Computed values

With r²SCAN0, we obtain for Sb<sub>2</sub>Ga<sub>2</sub>O<sub>4</sub>SeS [I4mm] (remark: doubtful: it includes the strain energy of another functional's geometry) a mixing energy relative to SbGaO<sub>2</sub>S and SbGaO<sub>2</sub>Se in the P4mm structure of 4.904 meV/atom.